Simulation summary

According to r2SCAN on HSE06 geometries, a defect pair of Nb at the Hf position and Zr at the Hf position in monoclinic HfO2 in P21/c, No. 14 (charge 0, spin 1/2, about C1 symmetry, nucleus: Hf with 7 O at 2.04 to 2.24 Å, 3.41 Å from the atom with the most spin) (remark: hardly checked against measurements for such a metal; the isotropic part lacks core polarization) has a ¹⁷⁷Hf isotropic hyperfine parameter a_iso of 19.9 MHz and a ¹⁷⁷Hf anisotropic hyperfine parameter b (A∥ = a + 2b) of 0.35 MHz. According to DFT (PBEsol), the band of the antisymmetric C-H stretch of CH3 bonded to O (4 modes per cell) at the reacting site after the step O-Hf(OMe)3* → O-HfH(OMe)2* + H2C=O (earlier: Hf(OMe)4 monomer binds at O-H and loses OMe as MeOH) on α-cristobalite SiO2(101) with a single-silanol density of 4.9 nm⁻² (1.6 nm² cell) (remark: another conformer than in r2SCAN+rVV10; the product may have lower forms) has a mean bond length ⟨r⟩ of the stretching bonds of 1.105 angstrom.